Simulation summary

- Sc5PdGa4 (P4/mmm), (110) surface, 9.4 Å film: BEEF-vdW (remark: doubtful: it includes the strain energy of another functional's geometry) E_surf 1.22 J/m2
- cubic LiMgPdSn (F4̄3m), (1 1 0) slab, thickness t = 4.5 Å: DFT-LDA (remark: doubtful: it includes the strain energy of another functional's geometry) E_surf 0.98 J/m2
- GaAlNP (Pmc21), (110) surface, 6.1 Å film: MACE-MPA-0 (machine-learned potential) E_surf 0.66 J/m2
- trigonal LaCoPoO₆ (P312), (112̄0) slab, thickness t = 10.4 Å: GGA-PBEsol E_surf 0.84 J/m2
- MoInO4 (Cmmm), (010) surface, 6.8 Å film: HSE (remark: doubtful: it includes the strain energy of another functional's geometry) E_surf 0.66 J/m2
- tetragonal Ti₂Fe (I4/mmm), (1 1 0) slab, thickness t = 12.5 Å: HSE (remark: doubtful: it includes the strain energy of another functional's geometry) E_surf 2.32 J/m2
- tetragonal Y₅Cu₄Ga (P4/mmm), (1 1 0) slab, thickness t = 4.9 Å: r2SCAN+D3(BJ) (remark: doubtful: it includes the strain energy of another functional's geometry) E_surf 1.35 J/m2
- orthorhombic MgPtPd₄ (Cmmm), (0 1 0) slab, thickness t = 17.4 Å: EAM (force field) E_surf 1.76 J/m2
- orthorhombic Cs₂NiPo₂ (Immm), (0 1 0) slab, thickness t = 8.4 Å: GGA-PBEsol E_surf 0.28 J/m2
- monoclinic CoMnS₃ (P2₁/m), (1 0 0) slab, thickness t = 11.3 Å: r²SCAN (remark: doubtful) E_surf 0.63 J/m2
- tetragonal Hf₂RuSi₂ (P4/mbm), (1 0 0) slab, thickness t = 15.6 Å: TM (remark: doubtful: it includes the strain energy of another functional's geometry) E_surf 2.79 J/m2
- monoclinic Sc₃SbSe₂ (C2/c), (0 1 0) slab, thickness t = 5.9 Å: GGA-PBEsol E_surf 0.97 J/m2
- tetragonal V₃Rh₂ (I4/mmm), (1 0 1) slab, thickness t = 8.6 Å: HSE (remark: doubtful: it includes the strain energy of another functional's geometry) E_surf 2.86 J/m2
- rhombohedral RuRh₄ (R3̄m), (101̄1) slab, thickness t = 9.2 Å: GGA-PBEsol E_surf 2.94 J/m2
- cubic Sr₂MgSn (Fm3̄m), (1 1 0) slab, thickness t = 17.0 Å: HSE (remark: doubtful: it includes the strain energy of another functional's geometry) E_surf 0.56 J/m2
- hexagonal Rb₂NaAs (P6₃/mmc), (101̄0) slab, thickness t = 9.3 Å: HSEsol (remark: doubtful: it includes the strain energy of another functional's geometry) E_surf 0.37 J/m2
- alpha-Cr, (3 1 1) slab, thickness t = 6.4 Å: ADP (force field) E_surf 2.34 J/m2; vs experiment: Cr (Im-3m): mean surface energy 2.3 J/m² (at the melting point)
- tetragonal ZnO (I4/m), (1 0 0) slab, thickness t = 8.2 Å: GGA-PBEsol E_surf 0.67 J/m2
- rhombohedral Ca₄Pt₃ (R3̄m), (101̄1) slab, thickness t = 8.3 Å: r2SCAN+SOC E_surf 0.92 J/m2
- InBiSe2 (R-3m), (10-10) surface, 11.0 Å film: optB86b-vdW (remark: doubtful: it includes the strain energy of another functional's geometry) E_surf 0.51 J/m2
- rhombohedral Co₄PtNi₃ (R3m), (112̄0) slab, thickness t = 3.8 Å: MACE-MPA-0 (machine-learned potential) E_surf 2.30 J/m2
- tetragonal Y₄PtIn₃ (P4/mmm), (1 1 0) slab, thickness t = 5.0 Å: GGA-PBEsol E_surf 1.02 J/m2
- Ga (Cmcm), (010) surface, 8.0 Å film: TM (remark: doubtful: it includes the strain energy of another functional's geometry) E_surf 0.94 J/m2; vs experiment: Ga (Cmce): mean surface energy 0.77 J/m² (293 K)
- orthorhombic MgLa₃Al (Cmcm), (0 0 1) slab, thickness t = 10.9 Å: HSE (remark: doubtful: it includes the strain energy of another functional's geometry) E_surf 0.78 J/m2